First-principles data

According to r²SCAN+rVV10, MnRb₂P₂S₆ (space group P2₁/c, no. 14) has a square root of the per-axis mean-square displacement (MSD) of Rb at 0 K of 0.061 Å, a square root of the per-axis mean-square displacement (MSD) of Mn at 0 K of 0.056 Å, a square root of the per-axis mean-square displacement (MSD) of P at 0 K of 0.049 Å and a square root of the per-axis mean-square displacement (MSD) of S at 0 K of 0.061 Å.
At the r²SCAN level, AlGa₃O₆ (space group P1̄, no. 2) shows a square root of the per-axis mean-square displacement (MSD) of Ga at 0 K of 0.035 Å, a square root of the per-axis mean-square displacement (MSD) of Al at 0 K of 0.043 Å and a square root of the per-axis mean-square displacement (MSD) of O at 0 K of 0.051 Å.
According to r²SCAN, RhErSi (space group Pnma, no. 62) has a square root of the per-axis mean-square displacement (MSD) of Er at 0 K of 0.032 Å, a square root of the per-axis mean-square displacement (MSD) of Rh at 0 K of 0.036 Å and a square root of the per-axis mean-square displacement (MSD) of Si at 0 K of 0.048 Å.
At the r²SCAN+rVV10 level, SrBa₅Te₆ (space group C2/m, no. 12) shows a square root of the per-axis mean-square displacement (MSD) of Ba at 0 K of 0.042 Å, a square root of the per-axis mean-square displacement (MSD) of Sr at 0 K of 0.047 Å and a square root of the per-axis mean-square displacement (MSD) of Te at 0 K of 0.042 Å.